Computed values

| crystal | space group | system | functional | mean QTAIM charge q(Ge) of 6 atoms 2.8 Å from the centre of the defect [e] | mean QTAIM charge q(Ge) of 4 atoms 4.2 Å from the centre of the defect [e] | mean QTAIM charge q(Ge) of 6 atoms 4.9 Å from the centre of the defect [e] |
|---|---|---|---|---|---|---|
| diamond-cubic Ge | Fd-3m | Sn on Ge's site next to a vacancy of Ge, at the measured lattice, charge -2 | r2SCAN meta-GGA | -0.08 | -0.03 | 0.00 |